Computed values

Compound; Space group; System; Method; Remark; Result
Ir3ZnGa2; P4/mmm; (110) surface, 8.5 Å film; HSE; -; work function 5.01 eV
Co2PtNi3; R-3m; (0001) surface, 18.5 Å film; HSE; -; theoretical energy band gap 0.00 eV
monoclinic K2CaBr4; C2/m; -; DFT-LDA; -; "hole conductivity effective mass (directional harmonic mean) 0.950 m₀; Voigt–Reuss–Hill shear modulus 10.18 GPa; VRH-averaged elastic modulus E 26.04 GPa; isotropic Poisson ratio (VRH) 0.278; polycrystalline longitudinal elastic wave velocity v_l 3.099 km s⁻¹"
monoclinic aluminum antimonide (AlSb); Cm; (0 1 0)-oriented surface, 8.0 Å thick; r²SCAN; doubtful: it includes the strain energy of another functional's geometry; E_surf 0.11 J/m2
orthorhombic Zr6FeCo5; Cmmm; -; HSE; -; total magnetic moment per atom 0.44 μB per atom
SrMg2As2; P-3m1; (10-11) surface, 10.1 Å film; HSE; -; EA 2.07 eV
monoclinic SrZnOTe; P2_1; indium at the zinc position, 1 out of 8; MS0; doubtful: it includes the strain energy of another functional's geometry; ΔE_sub 1.19 eV
Ir2InGa; P4/mmm; -; GGA-PBEsol; -; theoretical energy band gap 0.00 eV